DFT results

Q: What does optB88-vdW//rev-vdW-DF2 give for CH3CHNH(ads) on Pt(111) (remark: the same calculation in rev-vdW-DF2 missed its lab check)?
A: The surface binding energy of the adsorbate, E_b (negative if bound) is -1.41 eV and the E_f [CH4(g)/NH3(g)/H2(g) reference] is 1.26 eV.

Task: estimate the DFT (LDA) result for polar orthorhombic (Pca21) ZrO2 ((011) film at +2% biaxial strain, uniform polarization reversal with the polar and spacer layers swapping roles) (remark: the same calculation in r2SCAN+rVV10 missed its lab check; real films switch at far lower fields).
Answer: intrinsic E_c from the steepest slope of the path (forward) 10.7 MV/cm and backward intrinsic coercive field (maximum-slope estimate from the switching path) 10.6 MV/cm